First-principles data

formula & space group & system & theory & lattice contribution to the thermal conductivity [W m-1 K-1] & lattice thermal conductivity without isotope scattering [W m-1 K-1] & κ$_L$ at 100 nm grain size [W m-1 K-1] & lattice component of thermal diffusivity [mm²/s] & constant-volume volumetric heat capacity ρc_v [MJ/(m³ K)] & C$_v$-weighted anharmonic phonon linewidth as % of frequency \\
\hline
TaTmO$_4$ & No. 13 & T = 600 K & r²SCAN & 3.2 & 3.2 & 2.7 & 1.0 & 3.22 & 4.6 \\
CaYAgTe3 & Pnma & at 300 K & r2SCAN+rVV10 & 1.3 & 1.3 & 0.92 & 0.98 & 1.36 & 3.5 \\
Al$_3$InTe$_4$ & No. 186 & T = 600 K & r2SCAN+rVV10 & 4.1 & 4.3 & 2.9 & 3.3 & 1.26 & 1.7 \\
brizziite (NaSbO$_3$) & - & T = 600 K & r²SCAN & 4.2 & 4.2 & 3.3 & 1.4 & 2.95 & 3.1 \\